Compound & Space group & Case & Method & Remark & Surface energy [J/m²] \\
\hline
orthorhombic Ag$_{2}$CdGeS$_{4}$(010) surface & Pmn2$_{1}$ & - & r2SCAN+rVV10 & - & 0.33 \\
monoclinic RbAgPS$_{3}$(001) surface & P2$_{1}$/c & - & r²SCAN & - & 0.17 \\
monoclinic CaBi$_{4}$S$_{7}$(001) surface & Cm & - & r2SCAN+rVV10 & - & 0.29 \\
La3CS2 & Fddd & (103) surface & r²SCAN & - & 0.64 \\
monoclinic Co$_{3}$Pt$_{8}$(113) surface & C2/m & - & r²SCAN & - & 1.74 \\
Ca2MgWO6 & P21/c & (010) surface & r2SCAN+rVV10 & - & 1.44 \\
tetragonal Ag$_{5}$Te$_{3}$(110) surface & I4/mcm & - & r2SCAN+rVV10 & perhaps lowered by a distortion & 0.36 \\
tetragonal NaSn$_{3}$Se$_{4}$(100) surface & I4/mmm & - & r2SCAN+rVV10 & - & 0.32 \\
rhombohedral RbBiTe$_{2}$(10$\bar{1}$1) surface & R$\bar{3}$m & - & r2SCAN+rVV10 & - & 0.38 \\
cubic Cu$_{4}$TiTe$_{4}$(100) surface & P$\bar{4}$3m & - & r²SCAN & - & 0.33 \\
orthorhombic Ba$_{2}$SrThTe$_{7}$(101) surface & Imm2 & - & r2SCAN+rVV10 & - & 0.48 \\
tetragonal SrHg$_{2}$In$_{2}$(213) surface & I4/mmm & - & r²SCAN & - & 0.62 \\
tetragonal LaPtGe(112) surface & I4$_{1}$md & - & r²SCAN & - & 1.01 \\
MnSb2O6 & P-31m & (0001) surface & r²SCAN & may be polar & 1.65 \\
hexagonal VCrB$_{4}$(10$\bar{1}$3) surface & P6/mmm & - & r²SCAN & - & 2.50 \\
monoclinic CdZn$_{2}$S$_{3}$(33$\bar{1}$) surface & Cc & - & r²SCAN & - & 0.51 \\
tetragonal Hf$_{2}$Pt$_{3}$(116) surface & I4/mmm & - & r²SCAN & - & 1.93 \\
tetragonal CaCd$_{3}$Se$_{4}$(102) surface & I$\bar{4}$2m & - & r2SCAN+rVV10 & - & 0.49 \\
trigonal BaSiTeO$_{6}$(11$\bar{2}$4) surface & P312 & - & r²SCAN & - & 0.93 \\
triclinic Cs$_{2}$Bi$_{2}$O$_{5}$(011) surface & P1 & - & r²SCAN & may be polar & 0.26 \\
monoclinic Ga$_{2}$Si$_{2}$O$_{7}$(100) surface & P2$_{1}$/c & - & r²SCAN & - & 0.76 \\
orthorhombic Zr$_{3}$GaC(010) surface & Cmcm & - & r²SCAN & - & 1.90 \\
orthorhombic BaMgTe$_{2}$(001) surface & Pnma & - & r2SCAN+rVV10 & - & 0.50 \\
tetragonal Pd$_{2}$Cu$_{5}$Ga(112) surface & P4/mmm & - & r²SCAN & - & 1.45 \\